First-principles data

half-Heusler TiPdSn (F-43m), temperature: 300, doping: 20
functional: r²SCAN's bands with HSE06's correction to the gap (with spin-orbit coupling)
calculated E<sub>g</sub> with SOC (negative values indicate band overlap): 0.71 eV